Computed values

Calculations on the (110) surface of cubic MnRu2Sn (space group Fm-3m) (d_slab = 6.5 Å) with SevenNet-0 (machine-learned potential) (remark: not the ground state) yield a surface formation energy of 1.84 J m⁻².
With r2SCAN+SOC, we obtain for the (100) surface of Au3Cu7 (space group C2/m) (6.6 Å film) (remark: doubtful: it includes the strain energy of another functional's geometry) a surface formation energy of 1.50 J m⁻².
Calculations on the (110) surface of orthorhombic Mg4La2AuAg (space group Amm2) (d_slab = 9.9 Å) with DFT-PBEsol yield a surface formation energy of 1.17 J m⁻².
Calculations on the (0001) surface of rhombohedral ordered GaP0.5As0.5 (space group R-3m) (d_slab = 13.0 Å) with DFT (LDA) yield a surface formation energy of 1.51 J m⁻².
Calculations on the (11-20) surface of rhombohedral Sc2Zr3Zn2 (space group R3m) (d_slab = 11.9 Å) with SevenNet-l3i5 (machine-learned potential) yield a surface formation energy of 0.86 J m⁻².
With DFT-HSE06, we obtain for the (10-11) surface of hexagonal Co5Ge3 (space group P6_3/mcm) (d_slab = 3.7 Å) (remark: doubtful: it includes the strain energy of another functional's geometry) a surface formation energy of 1.03 J m⁻².
Calculations on the (11-20) surface of trigonal RhCoNiAl3 (space group P3m1) (d_slab = 8.2 Å) with optB88-vdW (remark: doubtful: it includes the strain energy of another functional's geometry) yield a surface formation energy of 1.76 J m⁻².
Calculations on the (100) surface of tetragonal Sr4SbTe2Cl (space group I4/mmm) (d_slab = 6.5 Å) with SevenNet-0 (machine-learned potential) yield a surface formation energy of 0.23 J m⁻².
With HSE12s, we obtain for the (11-20) surface of trigonal TiTa2Mo6 (space group P-31m) (d_slab = 7.7 Å) (remark: doubtful: it includes the strain energy of another functional's geometry) a surface formation energy of 3.26 J m⁻².
Calculations on the (001) surface of orthorhombic Ta3Mo (space group Imma) (d_slab = 9.2 Å) with DFT-r2SCAN yield a surface formation energy of 2.66 J m⁻².
With DFT (LDA), we obtain for the (010) surface of monoclinic UAg2Tl2Se4 (space group C2/m) (d_slab = 8.3 Å) (remark: doubtful: it includes the strain energy of another functional's geometry) a surface formation energy of 0.63 J m⁻².
Calculations on the (100) surface of Fe7Co (space group I4/mmm) (7.9 Å film) with DFT-r2SCAN yield a surface formation energy of 2.57 J m⁻².
With DFT-PBEsol, we obtain for the (110) surface of tetragonal Ca5Ga (space group P4/mmm) (d_slab = 7.9 Å) a surface formation energy of 0.57 J m⁻².
Calculations on the (110) surface of tetragonal Co2PtNi2 (space group I4/mmm) (d_slab = 3.6 Å) with PET-OMat-S (machine-learned potential) yield a surface formation energy of 2.21 J m⁻².
With WC, we obtain for the (110) surface of tetragonal CaMgY2 (space group P4/mmm) (d_slab = 7.9 Å) (remark: doubtful: it includes the strain energy of another functional's geometry) a surface formation energy of 0.97 J m⁻².
Calculations on the (10-10) surface of hexagonal Ca6NiAs2 (space group P-62m) (d_slab = 20.4 Å) with DFT-r2SCAN yield a surface formation energy of 0.48 J m⁻².
With PET-OMAD-S (machine-learned potential), we obtain for the (0001) surface of D024 ZrPt3 (space group P6_3/mmc) (d_slab = 16.2 Å) a surface formation energy of 1.85 J m⁻².
With PET-MAD-S 1.6 (machine-learned potential), we obtain for the (11-20) surface of PdAu2 (space group R-3m) (5.7 Å film) a surface formation energy of 1.29 J m⁻².
With DFT-r2SCAN, we obtain for the (110) surface of tetragonal Nb4VIr5 (space group P4/mmm) (d_slab = 6.0 Å) a surface formation energy of 2.92 J m⁻².
With DFT-HSE06, we obtain for the (11-20) surface of rhombohedral ScMoO2 (space group R-3m) (d_slab = 7.6 Å) (remark: doubtful: it includes the strain energy of another functional's geometry) a surface formation energy of 0.23 J m⁻².
Calculations on the (110) surface of orthorhombic Ag3SiTe4 (space group Pmn2_1) (d_slab = 11.3 Å) with DFT-HSE06 (remark: doubtful: it includes the strain energy of another functional's geometry) yield a surface formation energy of 0.14 J m⁻².
Calculations on the (110) surface of tetragonal TiRu2Al (space group P4/mmm) (d_slab = 6.4 Å) with DFT-PBEsol yield a surface formation energy of 2.70 J m⁻².
With DFT-HSE06, we obtain for the (001) surface of tetragonal Ti4VN4 (space group I4/m) (d_slab = 6.3 Å) (remark: doubtful: it includes the strain energy of another functional's geometry) a surface formation energy of 1.36 J m⁻².
Calculations on the (100) surface of tetragonal LaNiCuAl2 (space group P4/nmm) (d_slab = 8.4 Å) with SevenNet-0 (machine-learned potential) yield a surface formation energy of 1.04 J m⁻².
Calculations on the (010) surface of orthorhombic TiCo6Al5 (space group Cmmm) (d_slab = 18.1 Å) with DFT (LDA) (remark: doubtful: it includes the strain energy of another functional's geometry) yield a surface formation energy of 2.33 J m⁻².
With SCAN+rVV10, we obtain for the (10-10) surface of hexagonal ScPd6Sn2 (space group P-62m) (d_slab = 12.9 Å) (remark: doubtful: it includes the strain energy of another functional's geometry) a surface formation energy of 1.44 J m⁻².
With DFT-r2SCAN, we obtain for the (11-20) surface of hexagonal Sc3O (space group P6_322) (d_slab = 13.9 Å) a surface formation energy of 1.55 J m⁻².
With DFT-r2SCAN, we obtain for the (11-20) surface of trigonal SrCoSeO6 (space group P312) (d_slab = 9.7 Å) a surface formation energy of 0.72 J m⁻².
With r2SCAN+rVV10, we obtain for the (010) surface of FeIrB (space group Fdd2) (9.7 Å film) (remark: doubtful: it includes the strain energy of another functional's geometry) a surface formation energy of 2.29 J m⁻².
Calculations on the (010) surface of orthorhombic AgCu5 (space group Amm2) (d_slab = 3.9 Å) with MACE-MPA-0 (machine-learned potential) yield a surface formation energy of 1.26 J m⁻².
With DFT-r2SCAN, we obtain for the (10-10) surface of hexagonal Y3IrNi2Al3 (space group P-62m) (d_slab = 18.1 Å) a surface formation energy of 1.57 J m⁻².
Calculations on the (110) surface of orthorhombic La4SbSe2S (space group Imma) (d_slab = 15.2 Å) with DFT-PBEsol yield a surface formation energy of 0.56 J m⁻².